First-principles data

amorphous SiO2 film surface with an areal OH density of 4.1/nm², tetrakis(dimethylamido)hafnium adsorbed on a full inhibitor layer of butyl(dimethylamino)dimethylsilane (bound by SiMe2(nBu)(NMe2) + H* → SiC6H15* + C2H7N; 2.1 per nm²), less one molecule per cell,, 1.45 nm² surface unit cell
functional: optB88-vdW//r²SCAN+rVV10
remark: not checked against measurements; one patch of a glass that a learned potential made; the slab has a lower form
adsorption energy for molecular (undissociated) adsorption, negative if favourable: -1.44 eV

amorphous Al2O3 film surface with an areal OH density of 7.2/nm², TiCl4 adsorbed, 1.11 nm² surface unit cell
functional: rev-vdW-DF2//r²SCAN+rVV10
remark: not checked against measurements; one patch of a glass that a learned potential made; the slab has a lower form
adsorption energy for molecular (undissociated) adsorption, negative if favourable: -1.27 eV

bare ruthenium(0001), isopropoxodimethylaluminium adsorbed, 1.01 nm² surface unit cell
functional: rev-vdW-DF2//r²SCAN+rVV10
remark: this method missed its lab check on desorption
adsorption energy for molecular (undissociated) adsorption, negative if favourable: -2.02 eV

amorphous TiO2 film surface with an areal OH density of 4.1/nm², tricarbonyl(trimethylenemethane)ruthenium adsorbed on a full inhibitor layer of bis(dimethylamino)dimethylsilane (bound by SiMe2(NMe2)2 + H* → SiC4H12N* + C2H7N; 2.0 per nm²), less one molecule per cell,, 1.46 nm² surface unit cell
functional: HSE06-D3(BJ)//r²SCAN+rVV10
remark: not checked against measurements; one patch of a glass that a learned potential made
adsorption energy for molecular (undissociated) adsorption, negative if favourable: -0.88 eV

hydroxylated monoclinic ZrO2(-111) with 4.5 bridging OH nm⁻², H2 adsorbed on a full inhibitor layer of (dimethylamino)trimethylsilane (bound by SiMe3(NMe2) + H* → SiC3H9* + C2H7N; 3.0 per nm²), 1.33 nm² surface unit cell
functional: rev-vdW-DF2//r²SCAN+rVV10
remark: r2SCAN+rVV10 missed its lab check on layers' densities and losses
adsorption energy for molecular (undissociated) adsorption, negative if favourable: -0.04 eV

pristine TiN(100), bis(ethylbenzene)molybdenum adsorbed on a full inhibitor layer of 3-hexyne (bound by hexyne → C6H9* + ½ H2; 2.8 per nm²), 1.78 nm² surface unit cell
functional: r²SCAN+rVV10
remark: not checked against measurements; a structure isn't fully relaxed; its electronic state is in doubt
adsorption energy for molecular (undissociated) adsorption, negative if favourable: -0.79 eV

bare Cu(111), bis(cyclopentadienyl)ruthenium adsorbed on a full inhibitor layer of butylphosphonic acid (bound by BuPO3H2 → PC4H10O3* + ½ H2; 5.4 per nm²), 1.48 nm² cell
functional: optB88-vdW//r²SCAN+rVV10
remark: not checked against measurements
adsorption energy for molecular (undissociated) adsorption, negative if favourable: -0.58 eV

amorphous Si3N4 with 4.3 NH2 and 4.3 NH per nm², tricarbonyl(trimethylenemethane)ruthenium adsorbed on a full inhibitor layer of butanoic acid (bound by nPrCOOH + NH2* → C4H7O2* + NH3; 4.3 per nm²), less one molecule per cell,, 1.16 nm² cell
functional: r²SCAN+rVV10
remark: not checked against measurements; one patch of a glass that a learned potential made; the slab has a lower form
adsorption energy for molecular (undissociated) adsorption, negative if favourable: -0.60 eV